We ran MACE-MPA-0 (machine-learned potential) on In$_2$AsSb (P1) and found that its energy relative to the ordered Pmc21 structure is 8.657 meV per atom.
When Ni$_2$CoAl$_5$ (Imm2) is calculated with DFT-PBEsol, the N(E) within ~0.2 eV of E$_F$ is 0.350 states/eV per atom.